Calculated properties

a mean-field microkinetic model on rev-vdW-DF2 (worse than guessing on published processes) gives thermal ALD of Cu on Cu(111) from Cu(hfac)2, then H2O2 (doses: 10 Pa for 2 s then 100 Pa for 10 s, with 5 s purges, hfac: hexafluoroacetylacetonate) (remark: this model missed its lab check; the precursor already loosens a ligand as it lands; the model has no sink for the precursor's carbon, so any that stays limits growth; saturation is unsure, as dense layers rebuild the surface; no growth of Cu, with solid C favoured; that may be false, as this functional puts deposition too far uphill) a net growth per cycle (GPC) of Cu at 100 °C of 0.00 atoms/nm².